Simulation summary

compound; space group; theory; result
Y3Mg; P4/mmm; DFT-r2SCAN; "resistivity × MFP, worst axis 29.6 ×10⁻¹⁶ Ω m²; spin polarization of the current 8 %"
ZrTi2Te; Cmcm; DFT-r2SCAN; "mean Zr Bader volume 17.9 Å3; mean Ti Bader volume 15.7 Å3; mean Te Bader volume 30.3 Å3"